Computed values

[SOGGA] LuCuCoAsP [C2221] (remark: doubtful: it includes the strain energy of another functional's geometry): ΔE_mix vs. I-4m2 LuCuCoP2 and I-4m2 LuCuCoAs2 = 8.231 meV atom⁻¹
[PBEsol] Lu2Cu2Co2As3P [C2] (remark: doubtful: the cell and its end members may not have kept one structure): ΔE_mix vs. I-4m2 LuCuCoP2 and I-4m2 LuCuCoAs2 = 4.134 meV atom⁻¹